Relaxed structures from a DFT study of a Si dangling bond (backed by three Si) near the interface of HfSiO4 on Si(001)

They can include metastable forms and reference structures, such as a clean host or a free molecule. Learned potentials proposed many of the starting structures, and made any amorphous part.

A reaction's end (FH5Hf19O88Si123), relaxed in r2SCAN:
236
Lattice="10.8885 0 0 0 10.8885 0 -1.2979 0.0441 32.6726" pbc="T T T"
O 1.19 3.935 0.075
O 3.594 6.828 0.079
O 9.278 1.478 0.174
Si 0.247 5.234 0.45
Si 4.818 5.776 0.439
Si 5.577 10.227 0.457
Si 8.101 2.521 0.635
Si 10.355 0.361 0.692
Si 2.543 7.934 0.724
Si 7.411 8.65 0.666
Si 2.275 2.889 0.75
Si 6.463 1.243 1.744
Si 9.319 4.201 1.736
Si 6.441 6.861 1.817
Si 3.837 4.158 1.905
Si 3.819 9.528 1.881
Si 9.188 9.582 1.886
Si 1.046 1.415 2.051
Si 1.096 6.734 2.056
Si 5.186 2.69 3.146
Si 7.885 5.491 3.107
Si 2.458 0.003 3.25
Si 10.553 8.179 3.225
Si 7.835 0.034 3.271
Si 10.573 2.852 3.284
Si 5.117 8.156 3.294
Si 2.497 5.437 3.384
Si 6.556 4.085 4.504
Si 3.805 1.394 4.582
Si 9.215 1.429 4.595
Si 9.187 6.827 4.573
Si 1.071 9.527 4.58
Si 6.494 9.541 4.626
Si 1.073 4.107 4.684
Si 3.815 6.827 4.704
Si 10.601 0.038 5.919
Si 5.211 5.429 5.947
Si 5.14 0.031 5.966
Si 2.437 2.717 5.984
Si 7.872 2.769 5.957
Si 10.571 5.494 5.963
Si 2.418 8.2 5.993
Si 7.858 8.177 5.97
Si 1.067 1.361 7.337
Si 6.513 1.396 7.308
Si 3.815 4.098 7.305
Si 9.233 4.118 7.335
Si 1.047 6.839 7.326
Si 6.523 6.804 7.349
Si 3.783 9.565 7.347
Si 9.243 9.559 7.287
Si 7.876 0.02 8.647
Si 2.437 5.47 8.645
Si 2.424 0.021 8.719
Si -0.292 2.744 8.686
Si 5.166 2.752 8.672
Si 7.885 5.462 8.721
Si -0.299 8.208 8.671
Si 5.146 8.182 8.694
Si 3.818 1.403 10.035
Si 9.209 1.375 10.029
Si 1.099 4.116 10.024
Si 3.765 6.82 10.046
Si 9.247 6.855 10.049
Si 6.535 9.551 10.037
Si 6.503 4.097 10.069
Si 1.057 9.531 10.061
Si 5.178 0.039 11.386
Si 7.843 2.705 11.421
Si 2.488 2.784 11.387
Si -0.259 5.492 11.372
Si 5.134 5.475 11.409
Si 2.414 8.17 11.433
Si 7.881 8.193 11.425
Si -0.325 10.898 11.38
Si 1.098 1.382 12.632
Si 9.241 4.12 12.664
Si 3.824 9.56 12.721
Si 6.481 1.358 12.848
Si 3.823 4.125 12.829
Si 1.062 6.808 12.827
Si 6.488 6.835 12.768
Si 9.225 9.562 12.804
Si -0.235 2.76 13.929
Si 2.435 0.045 14.006
Si 7.848 5.405 14.045
Si 5.163 8.25 14.144
Si 5.147 2.75 14.242
Si 2.462 5.479 14.206
Si -0.327 8.178 14.168
Si 7.843 10.868 14.213
Si 9.312 1.454 15.294
Si 1.048 4.041 15.419
Si 9.082 6.826 15.436
Si 1.145 9.57 15.405
Si 3.661 1.384 15.507
Si 6.597 4.079 15.578
Si 3.851 6.876 15.552
Si 6.516 9.499 15.688
Si -0.135 0.201 16.609
Si -0.504 5.306 16.587
Si 5.618 5.88 16.717
Si 8.353 2.972 16.795
Si 2.731 8.532 16.825
Si 4.892 10.795 16.826
Si 2.008 2.45 16.888
Si 7.315 7.548 16.89
O 9.356 4.207 17.253
O 0.894 1.28 17.376
O 3.843 9.645 17.527
H 9.973 10.342 17.625
O 0.319 6.185 17.674
O 5.351 0.825 18.111
O 8.196 2.044 18.098
H 5.244 5.524 18.108
O 2.064 8.214 18.286
O 2.374 2.989 18.369
O 7.622 7.542 18.504
Hf 0.573 7.17 19.315
O 3.143 0.648 19.618
Si 4.775 1.005 19.607
O -0.322 0.456 19.835
O 9.903 8.568 19.771
Hf 3.186 9.421 19.892
Hf 8.83 1.726 19.954
Hf 1.508 2.103 19.977
O 9.802 5.89 20.007
O -0.125 3.267 20.143
O 4.147 7.737 20.085
O 5.083 2.452 20.23
O 4.327 5.051 20.25
O 7.503 0.389 20.3
O 1.938 6.255 20.325
O 1.261 9.22 20.345
O 8.312 3.642 20.445
Hf 8.233 7.294 20.367
Si -0.239 9.848 20.507
O 5.193 10.542 20.472
Si 9.703 4.392 20.719
Si 3.509 6.375 20.733
Si 4.234 3.624 21.008
O 2.692 3.176 21.09
O 7.59 8.992 21.274
Si 6.613 10.367 21.442
O 7.037 6.229 21.658
O 1.38 0.953 21.881
O 9.327 1.668 22.101
O 3.163 9.765 22.051
O -0.637 9.911 22.069
O 9.947 4.733 22.295
O 3.617 6.578 22.314
O 9.288 7.364 22.349
O 4.895 3.886 22.5
O 5.73 9.25 22.608
Si 2.661 0.301 22.71
O 6.907 0.576 22.652
O 3.829 1.36 22.912
Si 8.015 1.675 23.118
Si 9.654 6.037 23.223
Hf 7.339 8.007 23.197
Hf -0.187 0.403 23.31
Hf 6.544 5.044 23.33
Hf 4.125 8.198 23.326
O 7.332 3.116 23.368
O 5.729 6.97 23.903
O 2.075 7.998 24.017
O 8.243 5.904 24.057
O 1.847 10.908 24.098
Hf 4.564 2.685 24.197
O 0.041 6.183 24.18
O 8.903 1.002 24.346
O 7.834 9.147 24.66
Si 1.339 6.822 24.879
O -0.236 10.025 24.946
O 5.663 1.305 25.014
O 5.615 4.386 25.168
O 2.443 5.671 25.21
O 3.968 9.224 25.161
O 3.003 3.117 25.327
Hf 1.742 9.436 25.718
Hf 8.863 10.324 25.789
Si 2.526 4.396 26.205
O 0.959 7.683 26.197
Si 5.908 1.099 26.576
Si 4.524 9.273 26.689
O 7.45 0.691 26.899
O -1.044 1.194 26.935
O 1.065 4.287 26.927
O 5.643 8.161 27.052
O 5.064 10.732 27.088
Hf 5.709 4.426 27.212
O 1.215 10.648 27.203
O 5.623 2.496 27.302
O 3.585 4.612 27.446
O 9.001 9.167 27.388
O 3.151 9.103 27.515
O 7.628 4.723 27.73
Si 0.219 0.791 27.807
O 1.144 2.026 28.392
Hf 8.422 1.122 28.65
O 5.185 6.152 28.647
Si 5.799 7.658 28.614
Hf 0.608 4.107 28.776
O 9.58 3.225 28.876
Si 8.477 8.895 28.884
Si 8.653 4.616 28.978
O -0.916 5.628 29.048
O 7.386 7.687 28.967
O 3.539 0.84 29.094
O -0.584 0.313 29.168
O 7.85 10.284 29.421
O 5.259 3.817 29.543
Si 2.309 1.702 29.588
O 1.627 5.728 29.636
O 4.902 8.586 29.566
Hf 3.685 5.052 29.703
Hf 3.329 9.765 29.661
O 7.198 2.105 29.759
O -1.097 8.519 29.822
O 2.413 3.316 29.898
O 1.585 8.774 29.898
O 7.735 4.573 30.325
Si 6.564 3.418 30.421
Hf 0.178 7.031 30.384
O 1.553 0.689 30.614
Hf 0.182 10.112 30.736
H 6.452 10.717 31.041
H 6.059 0.329 31.425
O 3.975 5.39 31.596
O 3.74 10.177 31.598
O -0.932 6.104 31.718
F 6.622 8.212 31.886
O 6.127 3.195 31.953
O -1.066 10.798 32.037
O 0.411 8.442 32.056
H 1.685 2.234 32.332

A reaction's end (FH5Hf19O88Si123), relaxed in r2SCAN:
236
Lattice="10.8885 0 0 0 10.8885 0 -1.2979 0.0441 32.6726" pbc="T T T"
O 3.625 6.893 0.045
O 1.166 3.879 0.085
O 9.188 1.38 0.244
Si 0.293 5.232 0.431
Si 4.87 5.881 0.439
Si 5.566 10.385 0.504
Si 10.434 0.392 0.618
Si 8.09 2.525 0.653
Si 2.569 7.976 0.726
Si 2.304 2.898 0.765
Si 9.622 9.135 1.191
Si 7.371 9.117 1.407
Si 9.311 4.226 1.71
Si 6.361 1.381 1.774
Si 3.837 4.239 1.896
Si 6.436 6.993 1.911
Si 3.811 9.568 1.907
Si 1.138 6.721 2.048
Si 1.045 1.443 2.063
Si 7.852 5.507 3.098
Si 5.104 2.772 3.18
Si 10.556 8.152 3.155
Si 7.545 10.798 3.191
Si 2.418 0.01 3.267
Si 10.504 2.828 3.268
Si 2.454 5.404 3.4
Si 4.988 8.137 3.378
Si 9.125 1.289 4.463
Si 6.523 4.106 4.511
Si 9.147 6.856 4.538
Si 3.743 1.419 4.598
Si 1.023 9.511 4.559
Si 0.992 4.089 4.681
Si 6.322 9.537 4.716
Si 3.713 6.792 4.76
Si 10.534 0.008 5.882
Si 7.822 2.689 5.88
Si 10.505 5.504 5.948
Si 5.024 0.052 6.033
Si 2.365 2.723 5.994
Si 5.167 5.426 5.969
Si 2.329 8.188 6.015
Si 7.795 8.184 5.955
Si 0.99 1.347 7.317
Si 6.458 1.397 7.312
Si 3.76 4.092 7.312
Si 9.17 4.076 7.279
Si 0.971 6.827 7.343
Si 9.184 9.551 7.28
Si 6.477 6.807 7.351
Si 3.685 9.557 7.377
Si 7.823 0.016 8.643
Si 2.383 5.467 8.648
Si 2.334 0.016 8.731
Si 5.113 2.75 8.679
Si 10.536 2.739 8.668
Si 7.833 5.43 8.693
Si 5.091 8.183 8.694
Si 10.519 8.201 8.678
Si 3.759 1.393 10.029
Si 9.157 1.373 10.024
Si 1.045 4.104 10.016
Si 3.715 6.817 10.046
Si 9.187 6.829 10.038
Si 6.484 9.547 10.036
Si 6.452 4.094 10.069
Si 0.985 9.522 10.074
Si 5.126 0.036 11.383
Si 7.795 2.702 11.418
Si 2.438 2.779 11.383
Si -0.306 5.483 11.367
Si 5.088 5.475 11.41
Si 2.364 8.168 11.433
Si 7.829 8.178 11.417
Si -0.382 10.899 11.385
Si 1.052 1.377 12.633
Si 9.196 4.113 12.663
Si 3.779 9.555 12.721
Si 6.435 1.355 12.844
Si 3.779 4.122 12.825
Si 1.018 6.801 12.822
Si 6.444 6.829 12.771
Si 9.175 9.552 12.799
Si -0.275 2.759 13.93
Si 2.395 0.042 14.006
Si 7.81 5.401 14.048
Si 5.125 8.248 14.143
Si 5.11 2.751 14.24
Si 2.424 5.479 14.204
Si -0.367 8.176 14.163
Si 7.799 10.864 14.208
Si 9.272 1.449 15.292
Si 1.016 4.038 15.418
Si 9.05 6.823 15.435
Si 1.108 9.564 15.404
Si 3.63 1.381 15.501
Si 6.562 4.076 15.584
Si 3.818 6.874 15.551
Si 6.484 9.494 15.687
Si -0.171 0.198 16.605
Si -0.529 5.309 16.587
Si 5.587 5.882 16.72
Si 8.326 2.972 16.8
Si 2.706 8.535 16.82
Si 4.869 10.798 16.82
Si 1.98 2.444 16.881
Si 7.291 7.546 16.896
O 9.327 4.211 17.251
O 0.864 1.278 17.357
O 3.818 9.651 17.523
H 9.94 10.35 17.631
O 0.3 6.185 17.674
O 5.346 0.823 18.102
O 8.191 2.048 18.108
H 5.209 5.526 18.109
O 2.053 8.214 18.286
O 2.36 2.976 18.362
O 7.617 7.541 18.506
Hf 0.582 7.161 19.318
O 3.157 0.65 19.628
Si 4.79 1.005 19.607
O -0.295 0.456 19.839
O 9.921 8.57 19.771
Hf 3.196 9.421 19.889
Hf 8.852 1.728 19.955
Hf 1.527 2.109 19.992
O 9.812 5.888 20.014
O 4.16 7.738 20.061
O 5.103 2.452 20.229
O -0.108 3.27 20.151
O 4.353 5.052 20.248
O 7.531 0.387 20.3
O 1.959 6.249 20.318
Hf 8.248 7.298 20.365
O 1.279 9.213 20.359
O 8.329 3.639 20.458
Si -0.22 9.847 20.51
O 5.218 10.545 20.47
Si 9.718 4.393 20.731
Si 3.531 6.377 20.722
Si 4.262 3.628 21.011
O 2.72 3.181 21.094
O 7.615 8.995 21.277
Si 6.638 10.371 21.441
O 7.064 6.234 21.661
O 1.412 0.958 21.89
O 3.195 9.769 22.048
O 9.356 1.67 22.102
O -0.616 9.915 22.072
O 9.972 4.738 22.304
O 3.65 6.59 22.301
O 9.316 7.37 22.352
O 4.928 3.891 22.501
O 5.757 9.257 22.612
Si 2.697 0.304 22.712
O 6.935 0.581 22.65
O 3.867 1.36 22.924
Si 8.045 1.677 23.119
Si 9.686 6.047 23.228
Hf 7.372 8.016 23.203
Hf -0.154 0.403 23.313
Hf 6.579 5.051 23.333
Hf 4.157 8.199 23.327
O 7.358 3.117 23.37
O 5.76 6.975 23.905
O 2.108 8 24.01
O 8.274 5.914 24.063
O 1.884 10.905 24.097
Hf 4.627 2.683 24.2
O 0.074 6.192 24.186
O 8.934 1.005 24.347
O 7.869 9.155 24.667
Si 1.38 6.823 24.879
O -0.198 10.022 24.948
O 5.74 1.315 25.02
O 5.669 4.395 25.173
O 2.491 5.675 25.199
O 4.002 9.207 25.18
O 3.073 3.126 25.336
Hf 1.793 9.437 25.712
Hf 8.905 10.334 25.792
Si 2.593 4.409 26.207
O 1.015 7.684 26.203
Si 5.971 1.109 26.585
Si 4.576 9.275 26.703
O 7.51 0.7 26.928
O -0.981 1.212 26.921
O 1.133 4.298 26.931
O 5.707 8.174 27.07
O 5.123 10.737 27.074
Hf 5.774 4.435 27.219
O 1.308 10.696 27.159
O 5.677 2.507 27.305
O 3.654 4.638 27.446
O 9.05 9.189 27.395
O 3.219 9.112 27.554
O 7.695 4.722 27.742
Si 0.298 0.819 27.775
O 1.229 2.043 28.382
Si 5.874 7.674 28.631
Hf 8.501 1.116 28.67
O 5.256 6.168 28.665
Hf 0.683 4.117 28.78
O 9.654 3.218 28.883
Si 8.556 8.907 28.899
Si 8.731 4.61 28.982
O -0.841 5.626 29.041
O 7.463 7.699 28.983
O -0.487 0.311 29.13
O 3.65 0.863 29.073
O 5.332 3.832 29.542
O 7.942 10.287 29.47
Si 2.41 1.715 29.561
O 1.713 5.74 29.622
O 4.999 8.604 29.603
Hf 3.76 5.071 29.715
Hf 3.427 9.795 29.683
O 7.253 2.082 29.773
O -0.996 8.525 29.8
O 2.497 3.325 29.898
O 1.696 8.783 29.924
O 7.815 4.548 30.333
Si 6.627 3.405 30.421
Hf 0.284 7.052 30.382
O 1.683 0.669 30.578
Hf 0.266 10.139 30.713
H 6.956 6.622 31.498
O 4.028 5.441 31.613
O 3.893 10.22 31.618
O -0.778 6.061 31.688
H 6.325 6.909 31.767
O -0.937 0.16 31.922
O 6.159 3.182 31.943
O 0.459 8.513 32.058
H 1.714 2.22 32.357
F 8.759 8.206 32.644

A reaction's end (FH5Hf19O88Si123), relaxed in r2SCAN:
236
Lattice="10.8885 0 0 0 10.8885 0 -1.2979 0.0441 32.6726" pbc="T T T"
O 9.251 1.444 0.139
O 1.238 3.943 0.073
O 3.595 6.837 0.06
Si 4.833 5.797 0.43
Si 0.273 5.224 0.465
Si 5.61 10.296 0.464
Si 8.114 2.519 0.634
Si 7.416 8.729 0.618
Si 10.356 0.365 0.693
Si 2.554 7.942 0.724
Si 2.309 2.893 0.764
Si 9.346 4.197 1.728
Si 6.479 1.279 1.775
Si 6.465 6.914 1.761
Si 3.857 4.181 1.911
Si 3.833 9.556 1.856
Si 9.187 9.6 1.887
Si 1.048 1.431 2.048
Si 1.107 6.748 2.059
Si 7.896 5.52 3.064
Si 2.464 0.015 3.238
Si 5.198 2.721 3.163
Si 10.556 8.195 3.219
Si 7.855 0.055 3.284
Si 10.579 2.858 3.293
Si 5.13 8.169 3.267
Si 2.506 5.45 3.387
Si 6.575 4.123 4.495
Si 3.809 1.408 4.577
Si 9.226 1.444 4.61
Si 9.191 6.836 4.56
Si 1.078 9.543 4.573
Si 6.498 9.553 4.615
Si 1.081 4.118 4.684
Si 3.827 6.851 4.693
Si 10.612 0.049 5.923
Si 5.221 5.452 5.941
Si 5.147 0.044 5.959
Si 2.445 2.729 5.984
Si 7.88 2.796 5.955
Si 10.576 5.508 5.957
Si 2.425 8.216 5.986
Si 7.863 8.187 5.96
Si 1.075 1.374 7.339
Si 6.519 1.414 7.299
Si 3.825 4.113 7.298
Si 9.242 4.135 7.336
Si 6.531 6.82 7.347
Si 1.054 6.854 7.319
Si 3.789 9.579 7.343
Si 9.249 9.568 7.282
Si 7.881 0.034 8.639
Si 2.443 5.482 8.638
Si 2.431 0.033 8.718
Si -0.286 2.756 8.685
Si 5.172 2.765 8.668
Si 7.891 5.476 8.721
Si -0.293 8.219 8.668
Si 5.152 8.196 8.691
Si 3.825 1.415 10.033
Si 9.214 1.385 10.025
Si 1.106 4.128 10.021
Si 3.77 6.831 10.041
Si 9.253 6.866 10.048
Si 6.541 9.565 10.033
Si 6.51 4.108 10.066
Si 1.062 9.541 10.059
Si -0.32 0.019 11.377
Si 5.183 0.05 11.384
Si 7.847 2.713 11.419
Si 2.492 2.793 11.385
Si -0.254 5.501 11.371
Si 5.138 5.484 11.406
Si 2.418 8.178 11.431
Si 7.885 8.204 11.421
Si 1.101 1.391 12.63
Si 9.246 4.127 12.662
Si 3.829 9.569 12.718
Si 6.486 1.367 12.848
Si 3.828 4.133 12.828
Si 1.067 6.817 12.826
Si 6.492 6.843 12.764
Si 9.229 9.571 12.802
Si -0.232 2.767 13.929
Si 2.437 0.052 14.004
Si 7.85 5.411 14.042
Si 5.165 8.257 14.141
Si 5.149 2.756 14.242
Si 2.465 5.485 14.205
Si -0.325 8.185 14.167
Si 7.846 10.876 14.213
Si 9.317 1.46 15.296
Si 1.052 4.045 15.42
Si 9.084 6.832 15.433
Si 1.149 9.576 15.405
Si 3.663 1.388 15.508
Si 3.854 6.881 15.549
Si 6.601 4.084 15.577
Si 6.519 9.504 15.687
Si -0.131 0.206 16.612
Si -0.504 5.309 16.584
Si 5.62 5.884 16.715
Si 8.355 2.976 16.797
Si 2.732 8.533 16.823
Si 4.892 10.796 16.826
Si 2.01 2.454 16.891
Si 7.317 7.552 16.887
O 9.357 4.212 17.255
O 0.895 1.284 17.386
O 3.844 9.645 17.529
H 9.975 10.345 17.625
O 0.318 6.189 17.674
O 5.35 0.823 18.113
O 8.197 2.049 18.102
H 5.246 5.53 18.107
O 2.067 8.212 18.287
O 2.375 2.991 18.374
O 7.621 7.542 18.502
Hf 0.571 7.171 19.314
O 3.138 0.642 19.62
Si 4.771 1 19.608
O -0.327 0.453 19.839
O 9.899 8.565 19.774
Hf 3.184 9.414 19.888
Hf 8.825 1.725 19.958
Hf 1.503 2.095 19.972
O 9.8 5.886 20.007
O -0.13 3.26 20.144
O 4.144 7.731 20.089
O 5.077 2.446 20.233
O 7.497 0.387 20.302
O 4.319 5.044 20.25
O 1.932 6.252 20.326
O 1.257 9.218 20.342
Hf 8.23 7.289 20.364
O 8.308 3.639 20.454
Si -0.243 9.844 20.509
O 5.188 10.535 20.473
Si 9.701 4.389 20.721
Si 3.504 6.369 20.735
Si 4.224 3.617 21.007
O 2.684 3.166 21.092
O 7.584 8.985 21.273
Si 6.608 10.361 21.441
O 7.031 6.222 21.656
O 1.373 0.944 21.886
O 9.322 1.66 22.11
O 3.157 9.754 22.052
O -0.641 9.903 22.071
O 9.949 4.73 22.296
O 3.61 6.569 22.316
O 9.28 7.358 22.35
O 4.887 3.877 22.499
O 5.723 9.241 22.609
Si 2.654 0.29 22.711
O 6.903 0.564 22.655
O 3.825 1.346 22.912
Si 8.008 1.663 23.125
Si 9.646 6.031 23.223
Hf 7.33 7.998 23.195
Hf -0.192 0.392 23.315
Hf 6.537 5.037 23.322
Hf 4.117 8.189 23.326
O 7.319 3.102 23.374
O 5.723 6.959 23.902
O 2.067 7.99 24.018
O 8.234 5.891 24.054
O 1.844 10.896 24.102
Hf 4.567 2.669 24.192
O 0.026 6.183 24.189
O 8.893 0.986 24.354
O 7.829 9.128 24.666
Si 1.332 6.814 24.88
O 5.663 1.287 25.013
O -0.24 10.011 24.953
O 5.608 4.377 25.163
O 2.429 5.655 25.202
O 3.966 9.197 25.174
O 3.004 3.104 25.322
Hf 1.744 9.425 25.724
Hf 8.857 10.307 25.792
Si 2.519 4.381 26.197
O 0.962 7.672 26.204
Si 5.902 1.084 26.576
Si 4.522 9.256 26.702
O 7.44 0.668 26.912
O -1.058 1.166 26.948
O 1.062 4.266 26.927
O 5.652 8.154 27.073
O 5.055 10.72 27.09
Hf 5.693 4.412 27.198
O 1.214 10.636 27.205
O 5.616 2.484 27.295
O 3.58 4.609 27.435
O 8.976 9.163 27.407
O 3.156 9.089 27.536
O 7.619 4.702 27.716
Si 0.211 0.77 27.814
O 1.126 2.011 28.399
Si 5.8 7.64 28.63
Hf 8.411 1.071 28.665
O 5.191 6.131 28.653
Hf 0.6 4.091 28.775
O 9.564 3.194 28.874
Si 8.653 4.585 28.946
Si 8.475 8.874 28.907
O -0.929 5.602 29.043
O 7.387 7.659 29.003
O 3.532 0.844 29.07
O -0.586 0.283 29.175
O 5.234 3.788 29.535
O 7.839 10.251 29.467
Si 2.304 1.695 29.585
O 1.62 5.718 29.621
O 4.91 8.559 29.597
Hf 3.67 5.046 29.699
Hf 3.357 9.777 29.683
O 7.173 2.06 29.76
O -1.082 8.496 29.822
O 2.401 3.31 29.891
O 1.623 8.777 29.94
O 7.71 4.535 30.3
Si 6.521 3.359 30.41
Hf 0.192 7.02 30.404
O 1.563 0.681 30.619
Hf 0.193 10.103 30.75
H 7.433 5.647 31.405
O 3.959 5.384 31.582
O 3.844 10.284 31.575
O -0.922 6.069 31.708
O 6.119 3.181 31.95
H 6.506 8.513 31.885
O -1.046 10.802 32.046
O 0.391 8.425 32.061
F 7.103 6.138 32.153
H 1.727 2.226 32.356

A reaction's end (FH5Hf19O88Si123), relaxed in r2SCAN:
236
Lattice="10.8885 0 0 0 10.8885 0 -1.2979 0.0441 32.6726" pbc="T T T"
O 9.25 1.436 0.145
O 1.223 3.95 0.066
O 3.593 6.835 0.073
Si 4.822 5.789 0.432
Si 0.258 5.228 0.456
Si 5.604 10.291 0.452
Si 8.111 2.514 0.628
Si 10.362 0.364 0.693
Si 2.545 7.941 0.72
Si 7.427 8.723 0.665
Si 2.295 2.897 0.752
Si 9.34 4.19 1.734
Si 6.476 1.272 1.768
Si 6.457 6.898 1.784
Si 3.849 4.173 1.909
Si 3.829 9.554 1.85
Si 9.207 9.599 1.911
Si 1.048 1.433 2.048
Si 1.103 6.742 2.058
Si 7.895 5.507 3.082
Si 2.465 0.015 3.236
Si 5.195 2.713 3.159
Si 10.566 8.186 3.234
Si 7.847 0.053 3.286
Si 10.582 2.859 3.295
Si 5.127 8.179 3.271
Si 2.505 5.448 3.386
Si 6.57 4.11 4.501
Si 3.809 1.404 4.579
Si 9.226 1.442 4.608
Si 9.192 6.831 4.569
Si 1.085 9.541 4.579
Si 6.498 9.553 4.624
Si 1.082 4.119 4.688
Si 3.828 6.848 4.692
Si 10.613 0.046 5.923
Si 5.22 5.449 5.943
Si 5.146 0.043 5.965
Si 2.445 2.726 5.986
Si 7.88 2.788 5.959
Si 10.577 5.504 5.964
Si 2.43 8.213 5.99
Si 7.863 8.185 5.966
Si 1.075 1.372 7.34
Si 6.519 1.41 7.304
Si 3.825 4.111 7.3
Si 9.241 4.131 7.34
Si 1.056 6.852 7.322
Si 3.791 9.576 7.348
Si 9.25 9.566 7.284
Si 6.531 6.817 7.351
Si 7.882 0.03 8.643
Si 2.443 5.48 8.641
Si 2.431 0.03 8.721
Si -0.285 2.753 8.689
Si 5.172 2.763 8.671
Si 7.891 5.473 8.723
Si -0.292 8.217 8.67
Si 5.153 8.193 8.695
Si 3.825 1.413 10.035
Si 9.214 1.383 10.029
Si 1.106 4.125 10.024
Si 3.77 6.829 10.045
Si 9.254 6.864 10.05
Si 6.542 9.562 10.036
Si 6.509 4.106 10.069
Si 1.062 9.539 10.062
Si -0.32 0.017 11.38
Si 5.183 0.048 11.386
Si 7.847 2.712 11.421
Si 2.493 2.792 11.387
Si -0.253 5.499 11.373
Si 5.138 5.482 11.409
Si 2.418 8.177 11.433
Si 7.886 8.202 11.425
Si 1.102 1.389 12.632
Si 9.246 4.126 12.664
Si 3.829 9.568 12.72
Si 6.486 1.365 12.849
Si 3.828 4.132 12.83
Si 1.067 6.815 12.828
Si 6.492 6.842 12.767
Si 9.23 9.569 12.805
Si -0.232 2.766 13.93
Si 2.438 0.051 14.006
Si 7.851 5.41 14.044
Si 5.166 8.255 14.143
Si 5.15 2.755 14.243
Si 2.465 5.484 14.207
Si -0.324 8.183 14.169
Si 7.846 10.874 14.214
Si 9.316 1.459 15.295
Si 1.052 4.044 15.421
Si 9.084 6.831 15.435
Si 1.149 9.574 15.405
Si 3.664 1.388 15.509
Si 6.601 4.083 15.578
Si 3.853 6.88 15.552
Si 6.519 9.504 15.689
Si -0.133 0.204 16.61
Si -0.503 5.309 16.586
Si 5.62 5.883 16.717
Si 8.355 2.974 16.797
Si 2.732 8.533 16.825
Si 4.893 10.796 16.827
Si 2.01 2.453 16.892
Si 7.317 7.552 16.89
O 9.357 4.21 17.254
O 0.895 1.282 17.379
O 3.845 9.645 17.527
H 9.975 10.343 17.624
O 0.319 6.189 17.673
O 5.35 0.824 18.113
O 8.198 2.046 18.099
H 5.246 5.529 18.108
O 2.065 8.215 18.287
O 2.373 2.99 18.374
O 7.621 7.542 18.503
Hf 0.571 7.171 19.316
O 3.139 0.644 19.619
Si 4.771 1.001 19.608
O -0.326 0.453 19.837
O 9.899 8.566 19.773
Hf 3.183 9.417 19.895
Hf 8.825 1.724 19.957
Hf 1.504 2.099 19.979
O 9.8 5.887 20.006
O -0.129 3.262 20.144
O 4.144 7.733 20.088
O 5.078 2.448 20.232
O 4.321 5.046 20.25
O 7.497 0.387 20.301
O 1.934 6.253 20.324
O 1.257 9.217 20.345
O 8.309 3.64 20.447
Hf 8.23 7.29 20.368
Si -0.243 9.845 20.51
O 5.188 10.537 20.473
Si 9.7 4.39 20.719
Si 3.505 6.37 20.734
Si 4.228 3.62 21.008
O 2.687 3.171 21.093
O 7.586 8.988 21.274
Si 6.608 10.363 21.442
O 7.032 6.224 21.656
O 1.374 0.948 21.886
O 9.322 1.663 22.105
O 3.157 9.759 22.053
O -0.641 9.906 22.071
O 9.944 4.73 22.294
O 3.61 6.571 22.315
O 9.282 7.36 22.349
O 4.89 3.881 22.499
O 5.724 9.244 22.608
Si 2.655 0.295 22.714
O 6.902 0.57 22.654
O 3.825 1.352 22.912
Si 8.009 1.668 23.122
Si 9.648 6.033 23.223
Hf 7.333 8.002 23.198
Hf -0.193 0.395 23.316
Hf 6.539 5.039 23.327
Hf 4.119 8.191 23.326
O 7.325 3.109 23.37
O 5.724 6.963 23.902
O 2.069 7.992 24.019
O 8.237 5.898 24.056
O 1.842 10.902 24.103
Hf 4.563 2.677 24.195
O 0.034 6.179 24.182
O 8.895 0.993 24.351
O 7.829 9.137 24.663
Si 1.334 6.815 24.88
O 5.66 1.296 25.013
O -0.242 10.016 24.951
O 5.608 4.379 25.165
O 2.435 5.662 25.208
O 3.964 9.209 25.164
O 3 3.109 25.324
Hf 1.738 9.428 25.725
Hf 8.857 10.315 25.796
Si 2.519 4.386 26.202
O 0.956 7.674 26.201
Si 5.9 1.089 26.576
Si 4.521 9.259 26.691
O 7.439 0.677 26.908
O -1.059 1.168 26.943
O 1.059 4.273 26.925
O 5.641 8.148 27.056
O 5.059 10.719 27.085
Hf 5.702 4.416 27.206
O 1.196 10.621 27.219
O 5.614 2.487 27.3
O 3.577 4.604 27.443
O 8.977 9.167 27.403
O 3.148 9.098 27.519
O 7.625 4.709 27.709
Si 0.203 0.772 27.817
O 1.13 2.01 28.391
O 5.187 6.13 28.643
Si 5.794 7.639 28.616
Hf 8.4 1.086 28.668
Hf 0.598 4.09 28.773
O 9.57 3.197 28.86
Si 8.464 8.881 28.901
Si 8.648 4.587 28.956
O -0.926 5.603 29.046
O 7.38 7.665 28.981
O 3.536 0.84 29.058
O -0.595 0.301 29.183
O 5.244 3.798 29.546
O 7.833 10.26 29.456
Si 2.308 1.691 29.575
O 1.615 5.713 29.637
O 4.886 8.555 29.567
Hf 3.676 5.039 29.698
Hf 3.344 9.774 29.664
O 7.162 2.053 29.777
O -1.092 8.503 29.817
O 2.404 3.304 29.891
O 1.61 8.772 29.928
O 7.731 4.523 30.297
Si 6.547 3.384 30.417
Hf 0.169 7.011 30.392
O 1.573 0.665 30.607
Hf 0.187 10.098 30.737
O 3.961 5.384 31.591
O 3.858 10.264 31.565
O -0.959 6.094 31.719
F 6.645 8.44 31.846
H 7.045 6.122 31.932
O 6.12 3.187 31.956
O 0.391 8.423 32.056
O -1.035 10.796 32.056
H 1.706 2.23 32.34
H 6.597 5.814 32.438
